According to HSEsol, wurtzite AlN [P63mc] (on the lattice of GaN) has a calculated band gap Eg of 4.80 eV. When unstrained AlN (2H, P63mc) is measured, the band gap is 6.2 eV (300 K). According to PET-MAD-S 1.6 (machine-learned potential), a sheet of ZrAsBr (+2% biaxial strain in its plane) has a lowest optical phonon frequency at Γ (imaginary shown as negative) of 89.44 cm⁻¹. According to MACE-MPA-0 (machine-learned potential), rock salt magnesium selenide has a cell volume per atom of 20.8 A^3/atom. According to MACE-MPA-0 (machine-learned potential), LuSi2NbO8 [I-4m2, #119] (remark: without LO-TO splitting) has a maximum zone-center phonon frequency (no LO-TO splitting) of 1000 cm⁻¹.